## Pd5PtAs (space group P4/mmm, #123)
DFT-HSE06 results
theoretical Eg: 0.00 eV

## ZrNa2SO6 (space group R-3, #148)
DFT-PBEsol results
remark: without LO-TO splitting
highest Γ-point phonon frequency: 894 cm-1

## TiMnAu6 (space group C2/m)
DFT (LDA) results
average DOS within approximately ±0.2 eV of the Fermi level: 0.602 states/eV per atom
DOS spin polarization near EF: -16.56 %
maximum local spin moment: 3.889 μ_B

## Cu4AuU (space group F-43m, #216), under uniaxial strain of +1.6% in the [001] direction
DFT (LDA) results
remark: not the ground state
net spin moment: 0.20 μ_B/atom

## TlRb2PO4 (space group Imm2, #44)
DFT-PBEsol results
median ħω of optical transitions: 9.025 eV

## Cu3Pt (space group Pm-3m, #221), +2% equibiaxial strain in (110), other strain components zero
DFT-r2SCAN results
nearest-neighbor distance averaged over all atoms: 2.606 Å
min. Pt–1NN distance: 2.606 Å
first-shell Pt bond distance (max.): 2.658 Å

## SnTiCa2PN3 (space group Pm, #6), biaxial ε∥ = -2.4%, (001) plane
DFT-r2SCAN results
E_strain: 12.67 meV per atom
half-trace of the in-plane stress tensor (compression negative): -5.628 GPa

## Ba3SrNi2P2O12 (space group P-4m2)
CHGNet 0.3.0 (machine-learned potential) results
remark: without LO-TO splitting
highest Γ-point phonon frequency: 695 cm-1

## Cu3CoC6N6 (space group P-31m, #162), fixed CoAg3C6N6 cell
DFT-PBEsol results
me*: 2.25 mₑ

## AsSeBr (space group P63mc)
rev-vdW-DF2 results
lowest q = 0 optical phonon frequency ν_opt (minus sign if imaginary): 22.95 cm-1

## C4Br2F6Te (space group C2/c, #15)
AM05 results
reciprocal of the direction-averaged inverse hole effective mass: 2.364 mₑ

## inverse perovskite lithium strontium hydride
DFT-PBEsol results
mean atomic volume: 10.6 Å³/atom

## Ta4Mo3 (space group I4/mmm), -2% uniaxial strain along [100]
r2SCAN-L results
theoretical Eg: 0.00 eV

## CdHg2La (space group Fm-3m, #225), fixed LaHg2Tl cell
DFT (LDA) results
theoretical Eg: 0.00 eV

## Mn2WV2 (space group R-3m, #166)
DFT-r2SCAN results
remark: doubtful: a missing or small moment may come from starting with too little spin, or none
mean atomic volume: 12.6 Å³/atom

## CdMg3CsAs3 (space group Pmm2, #25)
DFT-PBEsol results
incompressibility: 29 GPa

## PbSn3MgSe5 (space group Cm, #8)
DFT-HSE06 results
min. Mg–1NN distance: 2.745 Å
first-shell Mg bond distance (max.): 2.857 Å

## Al3Pd7 (space group C2/m, #12), biaxial ε∥ = -0.8%, (010) plane
MEAM (force field) results
E_strain: 1.129 meV per atom
half-trace of the in-plane stress tensor (compression negative): -1.681 GPa

## TaZr2S5Te (space group Cm, #8), +1% equibiaxial strain in (001), other strain components zero
HSE06+D3(BJ) results
theoretical Eg: 0.00 eV

## Cu4Ni3Ru (space group P-4m2, #115)
DFT (LDA) results
net spin moment: 0.00 μ_B/atom

## ReWMoTaSe8 (space group Pmm2, #25)
rVV10 results
average DOS within approximately ±0.4 eV of the Fermi level: 0.470 states/eV per atom

## Cr2FeSrO8 (space group P-3m1, #164), under uniaxial strain of +1% in the [11-20] direction
DFT-r2SCAN results
average DOS within approximately ±0.4 eV of the Fermi level: 0.244 states/eV per atom
DOS spin polarization near EF: -99.49 %
maximum local spin moment: 3.782 μ_B
E_strain: 0.326 meV per atom
uniaxial stress (+ tensile, − compressive): 0.781 GPa

## WPd3SSe4 (space group P3m1, #156)
r2SCAN+rVV10 results
average DOS within approximately ±0.2 eV of the Fermi level: 0.529 states/eV per atom

## CrV2S4Se2 (space group P3m1, #156), biaxial ε∥ = +0.75%, (0001) plane
r2SCAN+rVV10 results
net spin moment: 0.43 μ_B/atom